Calculated properties

## RbBeSb (P-6m2)
DFT-PBEsol results
C13: 6.90 GPa
C33: 51.25 GPa
C44: 14.30 GPa
Poisson's ratio (Voigt–Reuss–Hill average): 0.210
v_L (polycrystal): 3.921 km/s
polycrystalline shear wave velocity: 2.375 km/s

## rhombohedral GaHf₂N (R3̄m)
DFT-PBEsol results
C13: 118.2 GPa
C33: 257.2 GPa
C44: 97.35 GPa
directionally averaged bare plasma frequency: 4.443 eV
ħω_p,ab: 4.543 eV
intraband plasma energy for polarisation parallel to the c axis: 4.237 eV

## rhombohedral CsLuSTe (R3m)
DFT-PBEsol results
C13: 22.74 GPa
C33: 78.65 GPa
C44: 24.38 GPa
Poisson's ratio (Voigt–Reuss–Hill average): 0.245
v_L (polycrystal): 3.345 km/s
polycrystalline shear wave velocity: 1.944 km/s

## rhombohedral Br₂Li₄NNa (R3̄m)
DFT-PBEsol results
C13: 17.30 GPa
C33: 63.25 GPa
C44: 23.41 GPa
Poisson's ratio (Voigt–Reuss–Hill average): 0.244
v_L (polycrystal): 4.641 km/s
polycrystalline shear wave velocity: 2.699 km/s

## tetragonal AgPtTi₂ (P4/mmm)
DFT-PBEsol results
C13: 147.9 GPa
C33: 258.4 GPa
C44: 97.87 GPa
directionally averaged bare plasma frequency: 5.714 eV
ħω_p,ab: 5.590 eV
intraband plasma energy for polarisation parallel to the c axis: 5.956 eV

## trigonal AgRh₂Ru (P3m1)
DFT-PBEsol results
C13: 154.5 GPa
C33: 357.9 GPa
C44: 52.95 GPa
Poisson's ratio (Voigt–Reuss–Hill average): 0.340
v_L (polycrystal): 5.363 km/s
polycrystalline shear wave velocity: 2.643 km/s

## tetragonal Al₂InNP₂ (I4̄m2)
DFT-PBEsol results
C13: 77.26 GPa
C33: 105.4 GPa
C44: 51.16 GPa
Poisson's ratio (Voigt–Reuss–Hill average): 0.304
Vickers hardness (empirical model): 6.644 GPa
v_L (polycrystal): 6.380 km/s

## trigonal AsBiCaMg₂ (P3m1)
DFT-PBEsol results
C13: 24.67 GPa
C33: 73.70 GPa
C44: 33.44 GPa
Poisson's ratio (Voigt–Reuss–Hill average): 0.233
v_L (polycrystal): 4.199 km/s
polycrystalline shear wave velocity: 2.479 km/s